Simulation summary

1. CuLi2SbS4 (#82): HSE06 (remark: doubtful: it includes the strain energy of another functional's geometry) E_mix (ref. Cu3SbS4 and Li3SbS4, both I-42m) -2.865 meV/atom